Simulation summary

* water-induced Si–O bond rupture facilitated by aqueous H3PO4 in the organosilicate low-k model compound Si(OSiH3)2(CH3)-OSiH3, microsolvated by 3 extra waters, 1 mol/L etchant, associative route: ωB97M-V/C-PCM//B3LYP-D4 (remark: this method missed its lab check; in ωB97M-V/SMD it lies below a neighboring minimum, so is no barrier from that side) Gibbs free energy of the first transition state (Si-O bond formation and 2 H transfers) relative to the separated reactants at 25 °C 112.5 kJ/mol
* atomic P overlayer on the Si-terminated (112) plane of MoSi2 with tetragonal crystal structure, surface cell area 1.24 nm²: rev-vdW-DF2 (remark: the surface itself rearranges) surface work function at 7.3 adsorbates/nm² 5.24 eV, average QTAIM (Bader) charge per adsorbate at 7.3 nm⁻² -0.98 e
* lanthanum sesquioxide (La2O3) [P-3m1, trigonal], A-type structure, in tension along [0001], other stresses relaxed: RPBE tensile Cauchy stress σ at a strain of 1% 0.88 GPa, tensile Cauchy stress σ at a strain of 2.5% 2.18 GPa, tensile Cauchy stress σ at a strain of 5% 4.21 GPa, tensile Cauchy stress σ at a strain of 7.5% 5.93 GPa, tensile Cauchy stress σ at a strain of 10% 6.97 GPa, tensile Cauchy stress σ at a strain of 11.2% 7.17 GPa
* gas-phase reaction Hf(iPr)Cl3 → HfCl3 + iPr: PBE0-D3(BJ) (remark: not checked against measurements) bond dissociation enthalpy at 298 K 276.0 kJ/mol, reaction entropy at 298 K and 1 bar 178 J/(mol K)
* Ruddlesden-Popper phase Sr2TiO4, (001) film coherently strained to SrVO3, space group I4/mmm: DFT (LDA) (remark: not checked against measurements) elastic strain energy relative to the stress-free state 42.0 meV per formula unit, mean in-plane stress (positive for tension) -5.1 GPa, ε_biaxial (positive in tension) -1.52 %
* SiC [P63mc], Ga on Si's site at the C core of the basal 90° Shockley partial, 4H polytype, Burgers vector 1/3⟨1-100⟩, line along ⟨11-20⟩, glide plane (0001), core structure: glide set, with the double-period reconstruction, one defect per 12.3 Å of line: HSE06 on r²SCAN geometries (remark: the same calculation in r2SCAN missed its lab check in Si) segregation energy to the dislocation with E_F at VBM + 0.49 eV, sign chosen so that positive means attraction 0.64 eV, segregation energy to the dislocation with E_F at VBM + 2.91 eV, sign chosen so that positive means attraction 0.51 eV
* aminated monoclinic HfO2(001) with 3.8 nm⁻² of bridging NH2 and 3.8 nm⁻² of bridging OH, etch step *Hf + *OH + HI(g) → *Hf-I + H2O(g) (HI turning OH into H2O), 1.06 nm² surface cell: ωB97M-V//r²SCAN+rVV10 (remark: not checked against measurements; the surface is metastable, as it has a lower form) intrinsic activation energy (relative to the adsorbed reactant) 0.28 eV, energy of the TS referenced to the separated reactants -0.03 eV
* gas-phase dissociative ionization e⁻ + MeSO3H → CH2SO2OH⁺ (as loosely held pieces) + H + 2 e⁻, parent molecule: methanesulfonic acid: B2GP-PLYP-D3(BJ)//ωB97X-D3(BJ) (remark: not checked against measurements; DFT may falsely share the charge between the ion's pieces) 0 K thermochemical limit for the reaction 11.05 eV
* the bcc Mo(110) / 7.5 F atoms per nm² / CsCl-type NiAl(110) junction, listed from the bottom up, matched at 9:6 surface cells, strained by up to 2.5%, each crystal's close-packed rows turned from the last one's by 16°: PBEsol + Landauer transport (remark: the same calculation in r2SCAN missed its lab check on sharp joins of pure metals; an idealized interface; a lower structure may exist) RA 2.25 fΩ m², average reflection probability R for electrons incident from the lower Mo side 72.6 %, average reflection probability of electrons arriving from the overlying NiAl 70.1 %, area-normalised Landauer conductance, G/A 0.3166 ×10¹⁵ S/m²
* α-quartz SiO2 [P3221], Os on Si's site, net spin 2 μB at charge 0 and 3 μB at charge -1, in a metastable form at charge 0: DFT-r2SCAN (remark: such energies were too low in their lab check) E_em^vert (e⁻ capture, initial q = 0) 1.34 eV, vertical optical ionization energy, electron to the conduction band, initial charge state -1 4.10 eV, vertical emission energy for radiative capture of a hole by the defect in charge state -1 2.51 eV, vertical absorption energy for exciting a valence band electron to the defect at charge 0 5.27 eV
* fluorinated rutile SnO2(110) with 4.7 terminal F/nm² and 4.7 bridging F/nm², plus 6.2 adsorbed HF/nm², removal of one surface atom as H2O(g), 1.29 nm² surface cell: r²SCAN+rVV10 (remark: not checked against measurements; a rebuilt layer, which a real surface needn't reach; an upper bound; sensitive to the slab's thickness) removal energy of the most easily removed site found, with surface species providing any ligands 1.66 eV
* (3-aminopropyl)triethoxysilane adsorbed on bare α-MoO3(010), coverage 0.77 per nm², intact: r²SCAN+rVV10 substrate deformation energy E_def,sub 1.63 eV, E(adsorbate in adsorbed geometry) − E(relaxed free adsorbate) 0.11 eV, interaction energy of the deformed adsorbate and surface -2.63 eV, adsorption energy contribution from nonlocal vdW correlation -0.57 eV
* In-Ga-Zn oxide (amorphous, 1:1:2 metal atomic ratio), O atom (bonded to 2 In and 2 Zn; 2.30 Å from the defect) at an O vacancy (charge +2; the missing O was bonded to 1 In and 3 Zn; nearest metals Zn at 2.0 Å, Zn at 2.0 Å, Zn at 2.3 Å, In at 2.4 Å and In at 3.3 Å): HSE06 on r²SCAN geometries (remark: such values missed their lab check; a learned potential made the glass; includes a lasting rearrangement of the glass) nuclear quadrupole coupling constant C_Q of ¹⁷O -2.38 MHz
* ZnO (bulk) [P63mc], etch reaction ZnO(s) + 2 HCl(g) + 2 NMe3(g) → ZnCl2(NMe3)2(g) + H2O(g): RPBE//r²SCAN+rVV10 (remark: only r2SCAN+rVV10 has a lab check's verdict) overall reaction energy per atom removed -1.78 eV
* Ce-doped monoclinic HfO2 (P21/c) with 12.5% of cation sites substituted, Hf28Ce4O64 SQS supercell, one configuration, matched to the polar phase's (001) plane at 0% biaxial strain, own lowest-energy orientation: DFT-r2SCAN (remark: not checked against measurements) shortest cell edge in the pseudocubic setting 5.085 Å, pseudocubic lattice parameter b_pc, with a_pc ≤ b_pc ≤ c_pc 5.289 Å, longest pseudocubic axis 5.332 Å
* the Σ13 (431)[-111] symmetric tilt grain boundary in fluorite CoSi2: r²SCAN + Landauer transport (remark: this method missed its lab check on pure metals' clean boundaries) RA 2.07 fΩ m², 1 − T̄ (T̄ = mean electron transmission probability) 62.5 %, area-normalised Landauer conductance, G/A 0.3016 ×10¹⁵ S/m²